Q: What does rev-vdW-DF2//r2SCAN+rVV10 give for the reaction Ta(NMe2)5 → Ta(NMe2)4* + NMe2* (Ta(NMe2)5 = pentakis(dimethylamido)tantalum) at a full inhibitor layer of aniline (bound by aniline → C6H6N* + ½ H2; 1.9 per nm²), less one molecule per cell, on Ru (0001), bare (cell footprint 1.57 nm²) (remark: not checked against measurements)?
A: The E(adsorbed products) − E(separated reactants) is -1.12 eV.

Task: estimate the r2SCAN+rVV10//rev-vdW-DF2 result for the elementary step CCN* → CN* + C* on CoSi(100) with mixed Co/Si termination (remark: not checked against measurements; the surface itself rearranges; the slab's lower magnetic state isn't used).
Answer: Δ_rE for separately adsorbed species 0.67 eV

Task: estimate the DD-RSH-CAM result for an interstitial Mo atom (Mo_i) in wurtzite CdS in P6_3mc (remark: a lower state may be missing; less sure for a partly filled d or f shell; this method missed its lab check).
Answer: (+3/+2) level relative to the valence band maximum 1.50 eV, (+3/+2) level's depth below the conduction band minimum 1.31 eV, (+2/+1) level relative to the valence band maximum 2.27 eV, (+2/+1) level's depth below the conduction band minimum 0.54 eV, (+1/0) level relative to the valence band maximum 2.76 eV and (+1/0) level's depth below the conduction band minimum 0.05 eV

Q: What does r2SCAN+rVV10 give for the reaction O-H* + SiMe3(NMe2) → O-SiMe3* + HNMe2 (SiMe3(NMe2) = (dimethylamino)trimethylsilane) on amorphous Ta2O5 with 4.7 OH/nm² (cell footprint 1.27 nm²) (remark: one patch of a glass that a learned potential made; the slab has a lower form)?
A: The Bader partial charge on the reacting O atom in the transition-state structure is -1.30 e, the Bader partial charge on the reacting H atom in the transition-state structure is 0.40 e, the Bader partial charge on the reacting Si atom in the transition-state structure is 2.99 e and the Bader partial charge on the reacting N atom in the transition-state structure is -1.16 e.